DFT results

## ordered Sc1.5Al0.5BN3 (Cm)
rev-vdW-DF2 results
remark: doubtful
directionally averaged hole effective mass (harmonic mean): 2.399 m_0

## Ge2SiC (Pmm2)
revPBE results
computed VBM–CBM gap: 0.0 eV

## Ba2N (R-3m), 1 GPa
PBE results
dilatation ΔV/V: -4.776 %

## ordered In0.75Al0.25Sb (Pmm2), (100)-plane biaxial strain: +0.75%
PBE0 results
computed Eg (direct): 1.355 eV

## Sr3Hg3As2P (P-6)
PBEsol+D3(BJ) results
average DOS within approximately ±0.2 eV of the Fermi level: 0.384 states/eV per atom

## PbSi6C5Ge2 (R3m)
PBE results
average DOS within approximately ±0.4 eV of the Fermi level: 0.142 states/eV per atom

## bcc Fe (Im-3m)
LDA results
average DOS within approximately ±0.2 eV of the Fermi level: 1.027 states/eV per atom
⟨vF⟩: 3.957 10⁵ m/s
spin polarisation near the Fermi level: 43.59 %
largest local magnetic moment (spin contribution): 2.137 Bohr magnetons
experiment: ordered moment 2.2 μB (for Fe, polarized neutron diffraction)

## TlScS2 (P63/mmc)
r2SCAN results
mean high-frequency relative permittivity: 8.230
directionally averaged long-wavelength refractive index: 2.869

## Tl3AsSe3 (R3m), (10-10)-plane biaxial strain: +2%
PBE results
remark: without LO-TO splitting
highest Γ-point phonon frequency: 231 cm⁻¹

## ordered Si0.5Ge0.5 (P63/mmc)
PBEsol results
average DOS within approximately ±0.2 eV of the Fermi level: 0.364 states/eV per atom
⟨vF⟩: 11.19 10⁵ m/s
Hill shear modulus: 27.72 GPa
Young's modulus (Voigt–Reuss–Hill average): 74.75 GPa
energy difference ΔE with respect to the P3m1 phase: 247.4 meV/atom

## orthorhombic BaI2 (Pnma)
PBEsol results
lowest zone-center optical phonon frequency (negative if imaginary): 29.57 cm⁻¹

## Tl2CS (R-3m)
PBEsol results
E_f: 0.9 eV per atom